First-principles data

vdW-DF3-opt2 predicts that BaZn2O3 (Cmc21) has a calculated density of 5.83 g/cc and a decomposition energy (negative if stable) of 5 meV/atom. r2SCAN predicts that As2 Co1 Zr6 (P-62m, hexagonal) has a calculated density of 7.21 g/cc, a decomposition energy (negative if stable) of 11 meV/atom, an energy of cohesion of 5.74 eV per atom and a D(EF) of 0.78 per eV per atom. r2SCAN gives Li4Ag4Cd3 (Immm) a calculated density of 6.93 g/cc, a decomposition energy (negative if stable) of 14 meV/atom, an energy of cohesion of 2.09 eV per atom and a D(EF) of 0.27 per eV per atom. r2SCAN predicts that rocksalt scandium nitride (Fm-3m, cubic) has a calculated density of 4.30 g/cc, a decomposition energy (negative if stable) of -280 meV/atom and an energy of cohesion of 6.59 eV per atom. Experiment gives it a density of 4.21 g/cm³ (B1) and a cohesive energy of 6.7 eV per atom (rock-salt). r2SCAN gives Sc4GeSe2 (Cmcm) a calculated density of 4.59 g/cc, a decomposition energy (negative if stable) of 80 meV/atom, an energy of cohesion of 4.90 eV per atom and a D(EF) of 0.65 per eV per atom. r2SCAN predicts that Ce1 Mg2 Rh1 (Cmcm, orthorhombic) has a calculated density of 5.42 g/cc, a decomposition energy (negative if stable) of 14 meV/atom, an energy of cohesion of 3.65 eV per atom and a D(EF) of 0.95 per eV per atom. r2SCAN gives Pd3Au2H (Imm2) a calculated density of 14.15 g/cc, a decomposition energy (negative if stable) of 6 meV/atom and a D(EF) of 0.27 per eV per atom. r2SCAN predicts that Ba1 Cs4 I5 (R-3m, rhombohedral) has a calculated density of 3.97 g/cc, a decomposition energy (negative if stable) of 49 meV/atom, an energy of cohesion of 2.80 eV per atom and a D(EF) of 0.30 per eV per atom. r2SCAN predicts that SrCu4Sn2 (I4/mcm) has a calculated density of 7.43 g/cc, a decomposition energy (negative if stable) of 34 meV/atom, an energy of cohesion of 3.65 eV per atom and a D(EF) of 0.29 per eV per atom. r²SCAN+rVV10 gives La1 Rh1 Si1 (P2_13, cubic) a calculated density of 6.93 g/cc, a decomposition energy (negative if stable) of -25 meV/atom, an energy of cohesion of 6.00 eV per atom and a D(EF) of 0.30 per eV per atom. optB86b-vdW gives Hf2 N1 O1 (R-3m, rhombohedral) a calculated density of 13.76 g/cc, a decomposition energy (negative if stable) of 268 meV/atom and a D(EF) of 0.43 per eV per atom. r2SCAN predicts that Au4 Bi1 Mg5 (P4/mmm, tetragonal) has a calculated density of 9.60 g/cc, a decomposition energy (negative if stable) of 39 meV/atom, an energy of cohesion of 2.96 eV per atom and a D(EF) of 0.31 per eV per atom. r2SCAN predicts that europium(II) bromide (Pnnm, orthorhombic) has a calculated density of 4.63 g/cc, a decomposition energy (negative if stable) of 33 meV/atom and an energy of cohesion of 3.91 eV per atom. Experimentally, EuBr2 (P4/n) has a density of 5.44 g/cm³. r²SCAN+rVV10 predicts that Ca1 Ga2 Te4 (I422, tetragonal) has a calculated density of 5.30 g/cc, a decomposition energy (negative if stable) of 40 meV/atom and an energy of cohesion of 3.40 eV per atom. r2SCAN predicts that Ag2 Cd1 S3 Si1 Te1 (Cm, monoclinic) has a calculated density of 4.98 g/cc, a decomposition energy (negative if stable) of 72 meV/atom and an energy of cohesion of 3.28 eV per atom. r2SCAN gives L12 CoPt3 a calculated density of 18.44 g/cc, a decomposition energy (negative if stable) of -4 meV/atom, an energy of cohesion of 5.58 eV per atom and a D(EF) of 0.79 per eV per atom.